{"formula": "Cd2Si2Bi3Sb", "sg": "C2", "xc": "GGA-PBEsol", "formation energy per atom [eV atom⁻¹]": 0.21}